First-principles data

We ran rev-vdW-DF2 on r2SCAN+rVV10 geometries on one lead atom on free-standing monolayer 1H-MoSe₂ with oxygen in place of one selenium of the upper face (remark: not checked against measurements; assumes that the spin changes freely) and found that its Ea for penetration of the sheet from above, from the landing site is 5.12 eV and its activation energy for passing through the sheet from below, starting from the landing site is 4.74 eV.
We ran LAK with a full core hole on r2SCAN geometries on a random O atom in amorphous InGaZnO4 of low density (4.75 g/cm³) (defect-free) (remark: such values missed their lab check; a learned potential made the glass) and found that its O K-edge XAS onset energy averaged over the 3 sites coordinated by 2 In, 1 Ga and 1 Zn (at a cross section of 0.25 Mb, broadened by 1 eV, aligned to the experimental ZnO peak) is 531.89 eV, its mean E_onset at the O K edge (4 sites bonded to 2 In + 1 Zn, threshold 0.25 Mb, broadening 1 eV, calibrated to expt. ZnO peak) is 530.84 eV, its mean E_onset at the O K edge (6 sites bonded to 1 In + 2 Ga, threshold 0.25 Mb, broadening 1 eV, calibrated to expt. ZnO peak) is 532.29 eV, its O K-edge XAS onset energy averaged over the 14 sites coordinated by 1 In, 1 Ga and 1 Zn (at a cross section of 0.25 Mb, broadened by 1 eV, aligned to the experimental ZnO peak) is 531.64 eV, its O K-edge XAS onset energy averaged over the 4 sites coordinated by 1 In, 1 Ga and 2 Zn (at a cross section of 0.25 Mb, broadened by 1 eV, aligned to the experimental ZnO peak) is 531.70 eV and its mean E_onset at the O K edge (4 sites bonded to 1 In + 2 Zn, threshold 0.25 Mb, broadening 1 eV, calibrated to expt. ZnO peak) is 531.28 eV.
We ran DD-r2SCAN on Zn on Al's site next to a vacancy of N in wurtzite AlN in P63mc (net spin 0 μB at charge 0 and 1 μB at charge -1) (remark: such values missed their lab check) and found that its photoluminescence linewidth at 0 K for recombination of a valence-band hole with the defect in charge state -1 is 0.54 eV.
We ran rev-vdW-DF2 on cyclo[CH₂CH₂CHCHCH₂CHCHCH]_ad + O_ad → cyclo[CH₂CHCHCH₂CHCHCHCH]_ad + OH_ad on the (100) surface of Rh (remark: not checked against measurements) and found that its ΔE of reaction with adsorbates at infinite separation is -0.64 eV.
When an O atom (bonded to 2 In and 1 Zn; 3.52 Å from the defect) at an O vacancy holding one H (charge -1; as H on metal; the missing O was bonded to 2 In and 2 Zn; nearest metals Zn at 1.8 Å, Zn at 1.9 Å, In at 2.1 Å, In at 2.6 Å and Zn at 3.7 Å) in a-InGaZnO (In:Ga:Zn = 3:1:1) is calculated with HSE06 on r2SCAN geometries (remark: such values missed their lab check; a learned potential made the glass; it may ionize in a larger cell; metals trap two of the electrons, and in HSE06 such forms are almost never as stable as charge +1), the electric quadrupole coupling constant C_Q of the O-17 nucleus is 4.83 MHz.
When the band of the Si-N stretch of NH2 bonded to Hf and Si (one mode per cell) at the reacting site after the step N-Hf(NH2)(NEtMe)2* + NH3 → N-Hf(NH2)2(NEtMe)* + HNEtMe (earlier: Hf(NEtMe)4 binds at N-H and loses NEtMe as HNEtMe, then NH3 replaces the grafted group's NEtMe with NH2, releasing HNEtMe) on β-Si₃N₄(0001) with 6.0 NH₂/nm² and 6.0 NH/nm² (slab model with a cell area of 1.5 nm²) is calculated with r2SCAN+rVV10 (remark: such values missed their lab check in r2SCAN+rVV10; the product may have lower forms), the harmonic frequency is 796 cm^-1 and the harmonic frequency of the deuterated isotopologue (D replacing H) is 771 cm^-1.
When Mn(Ga)-O(N) in wurtzite gallium(III) nitride in #186 (charge +1, spin 2, about Cs symmetry, nucleus: O with 3 Ga at 1.99 to 2.00 Å and 1 Mn at 2.15 Å, part of the defect, 2.15 Å from the atom with the most spin) is calculated with DD-PBE0 on HSE06 geometries, the isotropic hyperfine parameter a for ¹⁷O is -12.3 MHz, the electron–nuclear dipolar coupling constant T for ¹⁷O (A∥ = A_iso + 2T) is -1.88 MHz, the ¹⁷O CQ is 2.32 MHz and the atomic spin population (Voronoi partitioning) is 0.076 electrons.
When an O interstitial near the Al₂O₃/GaN(0001) interface (2.9 Å into a-Al₂O₃, interface 2 = N-face (0001̄) GaN in contact with Al₂O₃, 2 Al + 1 O bonding in the 0 charge state, 4 Al bonding in the -2 charge state) is calculated with TASK (remark: one site in one model; its depth differs with its charge; the same calculation in HSE06 missed its lab check), the effective correlation energy U_eff at charge state -1 is 0.18 eV.
When a short-circuited thin-film capacitor of (001)-oriented P4mm KNbO₃ contacted by the NbO₂ planes of two SrNbO₃(001) electrodes (17 cation planes thick, ending in KO, cubic perovskite SrNbO3 strained to fit the film, started as one domain, polarity named as it started) is calculated with r2SCAN+rVV10 (remark: the same calculation in HSE06 missed its lab check; the film split into two opposed domains, so its polarization and field are only means; sensitive to the k-mesh; carriers spilled into the film in r2SCAN+rVV10, so barriers and fields reflect a pinned band edge, not the interface; rough, as the potential in the film isn't linear), the n-type SBH (polarization away from the interface) is -0.46 eV, the electron SBH at the interface on the head side of the polarization vector is -0.45 eV, the Schottky barrier for holes ΦBp (P away from the contact) is 2.40 eV and the EF − EV at the interface that the polarisation points towards is 2.39 eV.
When an added sulfur atom in amorphous Ti₃₇Al₂₇C₃₆ (in one cell, at the most stable site, with nearby atoms Ti 2.41, Ti 2.45, Ti 2.47, Ti 2.52, Ti 2.57, Ti 2.66, Al 2.69, Ti 2.86 Å away, without zero-point energy) is calculated with PBEsol on rescaled r2SCAN geometries (remark: not checked against measurements; a most stable site has a host atom moved to another place, and a lower one may have been missed; a learned potential made the glass), the solution energy Es per dissolved atom at the energetically preferred site, from S₂ gas (spin S = 1) is -2.17 eV.
We ran DFT-HSE06 on a La(Cd) center in zinc-blende cadmium telluride (using elemental reference phases for the atomic chemical potentials) (remark: a hybrid suits this metal reservoir poorly; not checked against measurements) and found that its midgap formation energy is -1.84 eV, its favoured charge state with the Fermi energy at the middle of the band gap is 1 e and its formation energy at the VBM for charge state +1 is -2.63 eV.
When a single Fe adatom on the W(110) surface is calculated with transition-state theory on PBEsol with r2SCAN+rVV10's prefactor (remark: the same calculation in r2SCAN+rVV10 missed its lab check on barriers), the per-path rate constant for hopping in the lowest-barrier direction at 25 °C is 180 s⁻¹, the per-path rate constant for hopping in the lowest-barrier direction at 100 °C is 18000 s⁻¹, the per-path rate constant for hopping in the lowest-barrier direction at 250 °C is 3.4e+06 s⁻¹ and the per-path rate constant for hopping in the lowest-barrier direction at 400 °C is 6.2e+07 s⁻¹.